{"formula": "A15 Mo3Ge", "case": "Ni_Ge, 1 in 8", "xc": "optB88-vdW", "remark": "doubtful: it includes the strain energy of another functional's geometry", "substitution energy E_sub [eV]": 0.22}
{"formula": "C2 Cd1 O4", "sg": "P2_1/c, #14", "case": "Si_C, 1 in 8", "xc": "r2SCAN", "substitution energy E_sub [eV]": -1.99}
{"formula": "rhombohedral K2PbHgCl6", "sg": "R3", "case": "rubidium at the potassium position (site 2 of 2), site fraction 1/6", "xc": "PBEsol", "substitution energy E_sub [eV]": -0.05}
{"formula": "ordered ZnS0.2Te0.8", "sg": "Cm, #8", "case": "Cl_Te (site 2 of 2), 1 in 12", "xc": "HSE06", "remark": "doubtful", "substitution energy E_sub [eV]": 1.13}
{"formula": "antiperovskite Co3CuN", "case": "B_N, 1 in 8", "xc": "PET-OMat-S (machine-learned potential)", "substitution energy E_sub [eV]": 0.81}
{"formula": "CdI2-type ZrTe2", "case": "vanadium substitutional on Zr, 1 in 9", "xc": "r2SCAN+D3(BJ)", "substitution energy E_sub [eV]": 2.14}
{"formula": "Se4 Ta2 Te2 W1", "sg": "P3m1, #156", "case": "S_Te (site 1 of 2), 1 in 8", "xc": "r2SCAN", "remark": "doubtful: it includes the strain energy of another functional's geometry", "substitution energy E_sub [eV]": -1.30}
{"formula": "Nb5 Si3", "sg": "Fmmm, #69", "case": "Ga_Nb (site 1 of 3), 1 in 20", "xc": "r2SCAN", "substitution energy E_sub [eV]": 2.17}
{"formula": "Ag3 Mg3 Pd2", "sg": "P-62m, #189", "case": "Mn_Mg, 1 in 9", "xc": "SevenNet-l3i5 (machine-learned potential)", "substitution energy E_sub [eV]": 1.18}
{"formula": "Ga2 Mg1 Ti1", "sg": "P4/mmm, #123", "case": "Al_Mg, 1 in 8", "xc": "HSE06", "remark": "doubtful", "substitution energy E_sub [eV]": -0.25}
{"formula": "Al2 O7 Rb2 Sb2", "sg": "P-3m1, #164", "case": "F_O (5-fold site), 1 in 14", "xc": "HSE06", "substitution energy E_sub [eV]": 0.02}
{"formula": "Ti5Mo3C2N2", "sg": "C2", "case": "P substituting for C (next to 3 Mo and 3 Ti), 1 in 6", "xc": "HSE06", "substitution energy E_sub [eV]": 1.84}
{"formula": "Al3 Ge1 Pd3 Pt1", "sg": "R3, #146", "case": "In_Pd, 1 in 12", "xc": "HSE06", "remark": "doubtful: it includes the strain energy of another functional's geometry", "substitution energy E_sub [eV]": 3.59}
{"formula": "lithium niobate-type MgTiO3", "case": "Ge_Ti, 1 in 8", "xc": "r2SCAN", "substitution energy E_sub [eV]": 4.76}
{"formula": "chalcopyrite ZnSnP2", "case": "F_P, 1 in 16", "xc": "LDA", "remark": "doubtful: it includes the strain energy of another functional's geometry", "substitution energy E_sub [eV]": -2.35}
{"formula": "La2RuCo3", "sg": "P63/mmc", "case": "Ag substituting for Ru, 1 in 6", "xc": "r2SCAN+SOC", "substitution energy E_sub [eV]": 0.70}
{"formula": "Pb3 Sn1 Te4", "sg": "R-3m, #166", "case": "Sb_Te (next to 3 Pb and 3 Sn), 1 in 16", "xc": "PBEsol", "substitution energy E_sub [eV]": 0.99}
{"formula": "Ba4 In6 Sr1", "sg": "P-6m2, #187", "case": "Al_In (10-fold site), 1 in 18", "xc": "PBEsol", "substitution energy E_sub [eV]": 0.47}
{"formula": "Ga3 In4 Sb7", "sg": "I-4m2, #119", "case": "Ge_Ga (site 2 of 2), 1 in 6", "xc": "HSE06", "remark": "doubtful: it includes the strain energy of another functional's geometry", "substitution energy E_sub [eV]": 1.22}
{"formula": "CrB-type ScSi", "case": "Pb_Sc, 1 in 14", "xc": "HSE06", "substitution energy E_sub [eV]": 3.73}
{"formula": "Al3 Cr1", "sg": "I4/mmm, #139", "case": "Mn_Cr, 1 in 8", "xc": "r2SCAN", "substitution energy E_sub [eV]": -0.35}
{"formula": "A15 V3Al", "case": "Sn_Al, 1 in 8", "xc": "TPSS", "remark": "doubtful: it includes the strain energy of another functional's geometry", "substitution energy E_sub [eV]": 0.09}
{"formula": "Al2 Ga4 P3 Sb3", "sg": "Pm, #6", "case": "Zn_Ga (next to 1 P and 3 Sb), 1 in 8", "xc": "r2SCAN+D4+SOC", "substitution energy E_sub [eV]": 0.37}
{"formula": "Rh3 W1", "sg": "P6_3/mmc, #194", "case": "Fe_Rh, 1 in 18", "xc": "r2SCAN+rVV10", "substitution energy E_sub [eV]": 0.56}
{"formula": "C4 Nb2 Ti3", "sg": "C2/m, #12", "case": "Si_C (next to 1 Nb and 5 Ti), 1 in 12", "xc": "HSE06", "remark": "doubtful: it includes the strain energy of another functional's geometry", "substitution energy E_sub [eV]": 3.37}
{"formula": "Mg2 O4 Sn1 Zn1", "sg": "Pm, #6", "case": "Al_Sn, 1 in 4", "xc": "mBEEF", "remark": "doubtful: it includes the strain energy of another functional's geometry", "substitution energy E_sub [eV]": -3.78}
{"formula": "beta-Al2TiO5", "sg": "Cmcm, #63", "case": "Ru_Al, 1 in 12", "xc": "r2SCAN+rVV10", "substitution energy E_sub [eV]": 6.94}
{"formula": "CrFe4Ir", "sg": "F-43m", "case": "Pt substituting for Ir, 1 in 4", "xc": "SCAN+rVV10", "remark": "doubtful: it includes the strain energy of another functional's geometry", "substitution energy E_sub [eV]": -0.62}
{"formula": "Au4 In2 La1 Sc1", "sg": "R-3m, #166", "case": "Ag_Au (14-fold site), 1 in 16", "xc": "r2SCAN", "substitution energy E_sub [eV]": 0.56}
{"formula": "zinc-blende MgSe", "sg": "F-43m", "case": "Hf substituting for Mg, 1 in 27", "xc": "r2SCAN+rVV10", "remark": "doubtful: it includes the strain energy of another functional's geometry", "substitution energy E_sub [eV]": 3.24}
{"formula": "CdZnSSe", "sg": "Pmm2", "case": "B substituting for Zn (site 2 of 3), 1 in 6", "xc": "PBEsol", "substitution energy E_sub [eV]": 2.83}
{"formula": "C2 K2 Mg1 O6", "sg": "R-3m, #166", "case": "B_C, 1 in 8", "xc": "r2SCAN+D3(BJ)", "substitution energy E_sub [eV]": -0.82}